Within r²SCAN, the (111) surface of niobium rhodium antimonide NbRhSb [F$\bar{4}$3m] (Sb-terminated, with Rh beneath and, on the other side, Nb-terminated, with Rh beneath) is found to have a mean specific surface energy of 1.10 J m-2 and a directionally averaged mean tensile surface stress f of 2.1 N/m.
Within r²SCAN, the (021) surface of K3Zr(SO4)F5·H2O [P21/c] (ending in H (out of K2FH) over O (out of OF), K, H, F (out of OF), OF, KOF, OF, K2F (out of K2FH) and S, from the bulk band edges) is found to have an electron affinity of 0.84 eV.